| Crystal | Space group | Theory | Volume [Å³ per atom] |
|---|---|---|---|
| AgFeF5 | P-1 | r2SCAN+U | 14 |
| Sb3Te7 | P-3m1 | r2SCAN+rVV10 | 33 |